First-principles data

| formula | space group | system | functional | remark | result |
|---|---|---|---|---|---|
| Ir2RhAl8 (001) surface | Immm, orthorhombic | 17.1 Å thick film | SOGGA | doubtful: it includes the strain energy of another functional's geometry | surface energy 2.01 J/m² |
| Fr3IrF6 | Fm-3m | neutral Ir vacancy, 40-atom cell | HSE06 | - | computed widest gap near the Fermi level 2.515 eV; computed gap between filled and empty levels 1.813 eV; net spin moment of the cell 3 μB; largest spin moment on one atom 0.794 μB |
| Y3Ge2 | P4/mbm, tetragonal | - | GAM | doubtful: it includes the strain energy of another functional's geometry | formation energy -0.53 eV per atom |
| Nb4WC2N3 | P3m1, trigonal | O_C center (site 1 of 2), on 1 of 8 sublattice sites | HSE06 | - | density of states within about 0.4 eV of the Fermi level 0.199 states/eV per atom |